DFT results

We ran GAM on SrPtZn [P-6m2] and found that its density of states within about 0.4 eV of the Fermi energy is 0.413 states/eV per atom. We ran r2SCAN+SOC on Al substituting for As (site 2 of 2) in Ca8As5S [I-4] (1 in 10) and found that its density of states within about 0.4 eV of the Fermi energy is 0.049 states/eV per atom. When the In_Al defect in Ta2NiAl3 [R-3m, No. 166] (on 1 of 12 sublattice sites) is calculated with GGA-PBEsol, the density of states within about 0.4 eV of the Fermi energy is 0.560 states/eV per atom. When the Ti_V defect in V4W5 [I4/mmm, No. 139] (25% Ti substitution) is calculated with HSE12, the density of states within about 0.4 eV of the Fermi energy is 0.617 states/eV per atom. When the Zn_Ga defect (site 2 of 2) in AgGa2Se4 [I-4, No. 82] (on 1 of 10 sublattice sites) is calculated with LDA, the density of states within about 0.4 eV of the Fermi energy is 0.634 states/eV per atom. We ran rMS-RPBEl on the Fe_Cu defect in CuIn5 [I4/mcm, No. 140] (on 1 of 4 sublattice sites) (remark: doubtful) and found that its density of states within about 0.4 eV of the Fermi energy is 0.348 states/eV per atom. We ran r²SCAN on the neutral Ca_Mg defect in CaMgSn6 [P4/mmm, No. 123] (supercell size: 32 atoms) and found that its density of states within about 0.4 eV of the Fermi energy is 0.410 states/eV per atom. We ran r²SCAN on F substituting for O in PbFCl-type EuOCl [P4/nmm] (1 in 8) and found that its density of states within about 0.4 eV of the Fermi energy is 0.560 states/eV per atom, its spin polarisation in the vicinity of the Fermi level is 100 %, its net spin magnetization integrated over the cell is 49 μ_B and its largest atomic spin magnetic moment is 6.146 μ_B. When Si substituting for C (site 4 of 4) in Ta7NbC8 [P2/m] (1 in 16) is calculated with AM05, the density of states within about 0.4 eV of the Fermi energy is 0.315 states/eV per atom. We ran HSEsol on Te substituting for Cl in Sr2CuO2Cl2 [I4/mmm] (1 in 10) (remark: doubtful) and found that its density of states within about 0.4 eV of the Fermi energy is 0.119 states/eV per atom. We ran r2SCAN+D3(BJ)-ATM on the neutral O_i defect in TiNbV [P4/nmm, No. 129] (supercell size: 24 atoms) and found that its density of states within about 0.4 eV of the Fermi energy is 1.246 states/eV per atom. When HfNi2ZnAl4 [I4/mmm, No. 139] is calculated with HSE, the density of states within about 0.4 eV of the Fermi energy is 0.291 states/eV per atom. We ran LDA on a neutral O vacancy (next to 1 Hf and 2 Ti) in HfWTi2O8 [C222] (36-atom cell) and found that its density of states within about 0.4 eV of the Fermi energy is 0.600 states/eV per atom, its spin polarisation in the vicinity of the Fermi level is 28.86 %, its net spin magnetization integrated over the cell is 3.82 μ_B and its largest atomic spin magnetic moment is 0.617 μ_B. We ran r²SCAN on CPb3 [Pmmn] and found that its density of states within about 0.4 eV of the Fermi energy is 0.426 states/eV per atom. When the Ni_Mo defect in TaMoN [P4/nmm, No. 129] (on 1 of 8 sublattice sites) is calculated with GGA-PBEsol, the density of states within about 0.4 eV of the Fermi energy is 0.427 states/eV per atom. We ran r²SCAN on the neutral Vac_In defect in In2CuMnS4 [I-42m, No. 121] (supercell size: 32 atoms) and found that its density of states within about 0.4 eV of the Fermi energy is 0.173 states/eV per atom, its spin polarisation in the vicinity of the Fermi level is -33.40 %, its net spin magnetization integrated over the cell is 19.59 μ_B and its largest atomic spin magnetic moment is 4.307 μ_B. When CsPrCdTe3 [Cmcm, No. 63] is calculated with GGA-PBEsol, the density of states within about 0.4 eV of the Fermi energy is 0.941 states/eV per atom, the spin polarisation in the vicinity of the Fermi level is 99.88 % and the largest atomic spin magnetic moment is 2.098 μ_B. We ran HSEsol on CdO [Fm-3m] and found that its density of states within about 0.4 eV of the Fermi energy is 0.018 states/eV per atom. We ran GGA-PBEsol on the neutral Va_Nb defect (site 3 of 3) in Nb3VN4 [P3m1, No. 156] (supercell size: 32 atoms) and found that its density of states within about 0.4 eV of the Fermi energy is 0.548 states/eV per atom. We ran r²SCAN on the Hg_Ga defect in HfTi2Ga2 [P4/mbm, No. 127] (12.5% Hg substitution) (remark: doubtful: the cells may differ in a second way, such as a distortion that only some of them made, so their differences needn't come from the stated change) and found that its density of states within about 0.4 eV of the Fermi energy is 0.962 states/eV per atom. We ran LDA on VB [I41/amd, No. 141] and found that its density of states within about 0.4 eV of the Fermi energy is 0.359 states/eV per atom. We ran GGA-PBEsol on Y2ZnSb4 [P-4m2, No. 115] and found that its density of states within about 0.4 eV of the Fermi energy is 0.302 states/eV per atom. When MnFe2PtNi2 [P4mm, No. 99] is calculated with vdW-DF2 (remark: not the ground state), the density of states within about 0.4 eV of the Fermi energy is 1.101 states/eV per atom, the spin polarisation in the vicinity of the Fermi level is -40.04 % and the largest atomic spin magnetic moment is 3.349 μ_B. We ran SCAN+rVV10 on W2N3 [P63/mmc, No. 194] and found that its density of states within about 0.4 eV of the Fermi energy is 0.350 states/eV per atom.